Task: estimate the r2SCAN meta-GGA result for P bound to the N vacancy in hexagonal TaN (tantalum nitride) (P-6m2) (P adjacent to 6 Ta and 8 N).
Answer: lowest of the three local vibrational mode energies of P (host atoms fixed) 63 meV, P LVM energy (middle of 3 modes, fixed host) 63 meV and highest vibrational mode energy ħω of P (host atoms fixed) 69 meV

Q: What does r2SCAN meta-GGA give for the point defect P_i in orthorhombic TiSi2 (titanium disilicide) (Fddd) (a further low-energy defect structure, host Si dislodged to an off-lattice position by P taking its site, 5 Ti and 6 Si around the P atom, which lies 0.00 Å from the closest ideal Si site)?
A: The lowest of the three local vibrational mode energies of P (host atoms fixed) is 29 meV, the P LVM energy (middle of 3 modes, fixed host) is 30 meV and the highest vibrational mode energy ħω of P (host atoms fixed) is 38 meV.